{"formula": "chromium monoarsenide", "sg": "I4_1md", "case": "at the lattice parameters of VAs", "xc": "PBEsol+SOC", "calculated bandgap energy [eV]": 0.0, "experiment": "unstrained CrAs (MnP type, Pnma): band gap = 0 eV (a metal, no gap)"}
{"formula": "Li2Cu2O3", "sg": "I4_1/amd", "xc": "PBEsol", "calculated bandgap energy [eV]": 0.0}
{"formula": "Pd2Ni2GeTa", "sg": "P4mm", "xc": "LDA", "calculated bandgap energy [eV]": 0.0}
{"formula": "CdHg3Mg4S2Se6", "sg": "Cm", "case": "uniaxially strained by +2% along [010]", "xc": "r²SCAN-L", "calculated bandgap energy [eV]": 0.5}
{"formula": "PbNS3", "sg": "R-3", "xc": "rev-vdW-DF2", "calculated bandgap energy [eV]": 0.0}
{"formula": "Hf2ZrNi4Si4", "sg": "Immm", "case": "uniaxially strained by -1% along [001]", "xc": "HSE06", "calculated bandgap energy [eV]": 0.0}
{"formula": "C3N", "sg": "Cmmm", "xc": "HSE12s", "calculated bandgap energy [eV]": 0.0}
{"formula": "Ta2MoCrN4", "sg": "P-6m2", "xc": "TM", "calculated bandgap energy [eV]": 0.0}
{"formula": "Zn3STe2", "sg": "C222", "case": "-0.75% isotropic strain within the (001) plane", "xc": "PBEsol+D3(BJ)", "calculated bandgap energy [eV]": 0.2}
{"formula": "PtAg2CuIn2", "sg": "P3m1", "xc": "HSE06", "calculated bandgap energy [eV]": 0.0}
{"formula": "copper aluminium disulphide", "sg": "P6_3/mmc", "xc": "vdW-DF", "calculated bandgap energy [eV]": 1.6, "experiment": "CuAlS2 (chalcopyrite, I-42d): band gap = 3.49 eV (direct)"}
{"formula": "In2Al2STe3", "sg": "P3m1", "case": "-1% isotropic strain within the (0001) plane", "xc": "HSE06+D3", "calculated bandgap energy [eV]": 1.4}